First-principles data

## crystalline Be/amorphous HfO₂ interface, interfacial oxygen 2 nm⁻²
r2SCAN results
remark: a learned potential made the glass; this method failed its lab check
effective work function: 3.749 eV

## Ir₂Si/6H-SiC(0001̄) Schottky contact
r2SCAN results
interfacial energy: 1.10 J/m²

## film of TiAl(110) (P4/mmm) on InGaP₂(001) (P4̄m2) [zincblende (100)]
r2SCAN+rVV10 results
remark: this method failed a lab check: work of separation
work of separation W_sep: 2.24 J/m²

## Ni(111) in contact with TaSi₂(0001) (C40 type)
r2SCAN+rVV10 results
remark: this method failed its lab check
work of separation W_sep: 4.88 J/m²
min(W_sep, 2γ_metal): 4.88 J/m²
θ_c: 13 deg